According to HISS, a V_Si + 4H complex near the amorphous SiO2/amorphous InGaZnO4 interface (1.8 Å deep in a-SiO2, measured from interface 1) (remark: one site in one model; the same calculation in HSE06 missed its lab check) has a thermodynamic transition level ε(+1/0) relative to the valence band maximum of amorphous InGaZnO4 of 1.30 eV.
At the TASK level, C_O with added F near the a-Al2O3/a-InGaZnO4 interface (2.8 Å deep in a-InGaZnO4, measured from interface 1) (remark: one site in one model; one charge is only metastable; the glass itself may hold the carrier; includes a wider rearrangement of the stack; an unsure charge correction; the same calculation in HSE06 missed its lab check) shows a thermodynamic transition level ε(+5/+4) relative to the valence band maximum of amorphous InGaZnO4 of 2.50 eV.